DFT results

4H-SiC (P63mc) at a substitutional Tl doping level of 7.6×10²⁰/cm³ (1.56% of Si lattice sites), periodic array of neutral dopants, site beside 4 C (hexagonal), at the undoped r2SCAN lattice, a competing form, moved to the site beside 4 C (quasi-cubic), site symmetry 3m
functional: DFT (r2SCAN)
remark: not checked against measurements
total energy relative to the favored structure with 3m site symmetry: 0.11 eV
average Tl nearest-neighbor distance: 2.168 Å
smallest first-neighbour distance around thallium: 2.143 Å
maximum nearest-neighbor (NN) distance d_max of Tl: 2.177 Å
shift of Tl away from its nominal lattice site: 0.05 Å
magnetic moment per dopant atom: 0.84 Bohr magnetons

3C-SiC (F-43m) with Mg on 3.12% of the C sites (1.5×10²¹ cm⁻³), periodic array of neutral dopants, at the undoped r2SCAN lattice, second-lowest competing form, site symmetry -43m
functional: DFT (r2SCAN)
remark: not checked against measurements
total energy relative to the favored structure with 3m site symmetry: 1.09 eV
average Mg nearest-neighbor distance: 2.297 Å
shift of Mg away from its nominal lattice site: 0.00 Å
magnetic moment per dopant atom: 2.28 Bohr magnetons